DFT results

## (100)-oriented SrGaAlSe4 surface (P4/nbm), thickness t = 11.5 Å
r2SCAN+D3(BJ)-ATM results
specific surface energy: 0.4 J m⁻²

## Zr3MoRu2Si3 (Cm)
WC results
density of states N(E) averaged over approximately EF ± 0.4 eV: 0.392 states/eV per atom

## (11-20)-oriented CdZn2S2Se surface (R3m), thickness t = 3.9 Å
HSE06 results
calculated Eg: 3.6 eV

## LiPtIn2 (Fm-3m), neutral V_Li defect, 32-atom supercell
PBEsol results
density of states N(E) averaged over approximately EF ± 0.4 eV: 0.251 states/eV per atom